Sc$_{3}$RhZn$_{8}$ (R3m) was studied in r2SCAN meta-GGA, where its shortest Zn–Zn bond length equals 2.50 Å, its d$_{NN}$(Sc–Rh) equals 2.75 Å and its d$_{NN}$(Sc–Zn) equals 2.88 Å.
Within r2SCAN+rVV10, Rb$_{2}$KAg$_{3}$As$_{2}$ (R$\bar{3}$m) is found to have a d$_{NN}$(Ag–As) of 2.55 Å, a d$_{NN}$(Rb–As) of 3.38 Å and a d$_{NN}$(Rb–K) of 3.87 Å.
Li$_{3}$Pd$_{4}$Ge (I4/mmm) was studied in r2SCAN meta-GGA, where its d$_{NN}$(Li–Pd) equals 2.56 Å and its d$_{NN}$(Pd–Ge) equals 2.57 Å.
C$_{7}$H$_{14}$AgF$_{3}$O$_{3}$S$_{4}$Si (P2$_{1}$) was studied in r2SCAN+rVV10, where its d$_{NN}$(H–C) equals 1.09 Å, its d$_{NN}$(C–F) equals 1.34 Å, its d$_{NN}$(O–S) equals 1.44 Å, its d$_{NN}$(C–S) equals 1.80 Å, its d$_{NN}$(Si–C) equals 1.85 Å and its d$_{NN}$(Ag–S) equals 2.49 Å.
Within r2SCAN+rVV10, PdAu$_{2}$Sb$_{6}$ (P$\bar{3}$1m) is found to have a d$_{NN}$(Pd–Sb) of 2.73 Å and a d$_{NN}$(Au–Sb) of 2.77 Å.
Within r2SCAN+U, MgCo5(P2O7)4 (P1) is found to have a d$_{NN}$(P–O) of 1.46 Å, a d$_{NN}$(Co–O) of 1.81 Å and a d$_{NN}$(Mg–O) of 1.96 Å.
Within r2SCAN meta-GGA, NaLiPtO3 (P21/m) is found to have a d$_{NN}$(Li–O) of 1.95 Å, a d$_{NN}$(Pt–O) of 1.99 Å and a d$_{NN}$(Na–O) of 2.28 Å.
Within r2SCAN+rVV10, TaTe$_{4}$I (P$\bar{1}$) is found to have a shortest Te–Te bond length of 2.81 Å, a d$_{NN}$(Ta–Te) of 2.85 Å and a d$_{NN}$(Te–I) of 3.16 Å.
Within r2SCAN meta-GGA, Ca$_{2}$Pd$_{2}$Au$_{5}$In (P4/mbm) is found to have a d$_{NN}$(Pd–Au) of 2.72 Å, a d$_{NN}$(Ca–Pd) of 2.78 Å and a d$_{NN}$(Au–In) of 2.93 Å.
Within r2SCAN meta-GGA, YScAgIn (F$\bar{4}$3m) is found to have a d$_{NN}$(Sc–In) of 3.12 Å and a d$_{NN}$(Y–Ag) of 3.12 Å.
Ca$_{2}$MoF$_{8}$ (C2/m) was studied in r2SCAN+U, where its d$_{NN}$(Mo–F) equals 1.98 Å and its d$_{NN}$(Ca–F) equals 2.24 Å.
Zr$_{7}$Sn (Fm$\bar{3}$m) was studied in r2SCAN meta-GGA, where its d$_{NN}$(Zr–Sn) equals 3.18 Å and its shortest Zr–Zr bond length equals 3.18 Å.
KRaUO$_{4}$ (I4mm) was studied in r2SCAN+U, where its d$_{NN}$(U–O) equals 2.03 Å, its d$_{NN}$(Ra–O) equals 2.66 Å and its d$_{NN}$(K–O) equals 2.76 Å.
Within r2SCAN+U, Ba$_{2}$LaFe$_{2}$O$_{7}$ (I4/mmm) is found to have a d$_{NN}$(Fe–O) of 1.95 Å, a d$_{NN}$(La–O) of 2.68 Å and a d$_{NN}$(Ba–O) of 2.75 Å.
Ca$_{2}$ZnP$_{2}$ (P2$_{1}$/c) was studied in r2SCAN meta-GGA, where its d$_{NN}$(Zn–P) equals 2.39 Å and its d$_{NN}$(Ca–P) equals 2.88 Å.
YFeSi$_{3}$ (Cmmm) was studied in r2SCAN meta-GGA, where its d$_{NN}$(Fe–Si) equals 2.25 Å and its d$_{NN}$(Y–Si) equals 2.99 Å.
BaGe3 (I4/mmm) was studied in r2SCAN meta-GGA, where its shortest Ge–Ge bond length equals 2.48 Å and its d$_{NN}$(Ba–Ge) equals 3.45 Å.
Y$_{4}$Fe$_{3}$C$_{5}$ (C2/m) was studied in r2SCAN meta-GGA, where its shortest C–C bond length equals 1.35 Å, its d$_{NN}$(Fe–C) equals 1.82 Å and its d$_{NN}$(Y–C) equals 2.38 Å.
Ni$_{3}$CoSe$_{8}$ (C2/m) was studied in r2SCAN+rVV10, where its d$_{NN}$(Co–Se) equals 2.36 Å and its d$_{NN}$(Ni–Se) equals 2.36 Å.
Within r2SCAN meta-GGA, Hf$_{2}$Ir$_{3}$Al$_{9}$ (Cmcm) is found to have a d$_{NN}$(Ir–Al) of 2.47 Å and a d$_{NN}$(Hf–Al) of 2.95 Å.
CoPt$_{3}$ (C2/m) was studied in r2SCAN meta-GGA, where its d$_{NN}$(Co–Pt) equals 2.69 Å and its shortest Pt–Pt bond length equals 2.70 Å.
BaSrCaFeO$_{6}$ (F$\bar{4}$3m) was studied in r2SCAN+U, where its d$_{NN}$(Fe–O) equals 1.84 Å, its d$_{NN}$(Ca–O) equals 2.24 Å, its d$_{NN}$(Ba–O) equals 2.89 Å and its d$_{NN}$(Sr–O) equals 2.89 Å.
Ti$_{3}$Ta$_{2}$Nb$_{2}$ (C2/m) was studied in r2SCAN meta-GGA, where its shortest Nb–Nb bond length equals 2.77 Å, its d$_{NN}$(Ta–Nb) equals 2.81 Å and its shortest Ti–Ti bond length equals 2.85 Å.
Within r2SCAN+U, LiNpClF$_{4}$ (C2/m) is found to have a d$_{NN}$(Li–F) of 1.82 Å, a d$_{NN}$(Np–F) of 2.12 Å and a d$_{NN}$(Np–Cl) of 2.74 Å.